{"compound": "Ag7InO4", "space_group": "No. 12", "system": "pressure: 10 GPa", "method": "PBE", "longest distance from In to its first shell of neighbours [Å]": 2.239, "change in volume [%]": -16.09}
{"compound": "AgCdInSb2", "space_group": "No. 36", "method": "PBE", "longest distance from In to its first shell of neighbours [Å]": 3.154}
{"compound": "InN4Sc3", "space_group": "No. 12", "system": "ε_biax = +0.8% in the (100) plane", "method": "PBE", "longest distance from In to its first shell of neighbours [Å]": 2.358, "strain normal to the (100) plane [%]": -0.369}
{"compound": "Sc4InN5", "space_group": "C2/m", "system": "-0.8% uniaxial strain along [001]", "method": "PBEsol", "longest distance from In to its first shell of neighbours [Å]": 2.313, "mean transverse strain [%]": 0.164}